Calculated properties

Task: estimate the r2SCAN meta-GGA result for a neutral Zn-on-Hg antisite (site 1 of 2) in monoclinic ordered Mg0.2Hg0.4Zn0.4Te [Cm] (30-atom cell, μ_i = μ_i(pure element)).
Answer: formation energy -0.78 eV

Q: What does PET-OMat-S (machine-learned potential) give for orthorhombic Pd3Te2(0 1 0) [Ibam] (21.9 Å thick film)?
A: The surface energy is 0.27 J/m².

Task: estimate the r2SCAN+SOC result for tetragonal ordered Ta2.5Nb0.5Rh [P-4m2].
Answer: density of states within about 0.4 eV of the Fermi level 0.637 states/eV per atom

Task: estimate the PET-OMat-S (machine-learned potential) result for a neutral Br vacancy (site 1 of 3) in Rb3Mn2Br7 [I4/mmm] (24-atom cell, from the pure elements) (remark: not the ground state).
Answer: formation energy 2.55 eV

Task: estimate the r2SCAN meta-GGA result for trigonal Al2Si2P3Br3 [P31m].
Answer: hole mass (harmonic mean over directions) 1.358 m_e

Task: estimate the DFT (PBEsol) result for the (110) surface of CdSn4Te5 [I4] (7.0 Å film).
Answer: surface energy 0.32 J/m²

Task: estimate the DFT (PBEsol) result for a neutral Sr vacancy in BaSrSi [F-43m] (24-atom cell, from the pure elements) (remark: doubtful).
Answer: formation energy 1.95 eV

Task: estimate the MS-B86bl result for substitutional Bi on the vanadium site in trigonal CV2 [P-3m1] (substituted fraction x = 1/18).
Answer: density of states within about 0.4 eV of the Fermi level 0.522 states/eV per atom

Task: estimate the TM result for a neutral La vacancy in LaPdGaN [P4/nmm] (32-atom cell).
Answer: density of states within about 0.4 eV of the Fermi level 0.324 states/eV per atom

Q: What does MACE-MPA-0 (machine-learned potential) give for trigonal Al2NbTi5C4 [P-3m1]?
A: The elastic constant C44 is 91.30 GPa and the Poisson's ratio (Hill average) is 0.213.

Q: What does DFT (PBEsol) give for substitutional Sc on the Hf site in rhombohedral BaB2HfO6 [R-3] (substituted fraction x = 1/4) (remark: doubtful: the moment doesn't fit the electron count, so bands are partly filled on this k-mesh)?
A: The net spin moment of the cell is 0.851 μB and the largest spin moment on one atom is 0.062 μB.

Q: What does DFT-LDA give for tetragonal Co2RuTa(1 0 0) [I4/mmm] (7.4 Å thick film) (remark: doubtful: it includes the strain energy of another functional's geometry)?
A: The surface energy is 3.58 J/m².